First-principles data

We ran r2SCAN on the point defect Pt$_{\mathrm{Ga}}$ in CuAu-ordered Ga$_{0.5}$Al$_{0.5}$As (space group P-4m2) (an ordered alloy) and found that its d$_{min}$(Pt–As), q = +2 is 2.43 angstrom, its Pt off-site displacement, q = +2 is 0.06 angstrom, its d$_{min}$(Pt–As), q = -2 is 2.44 angstrom and its Pt off-site displacement, q = -2 is 0.07 angstrom.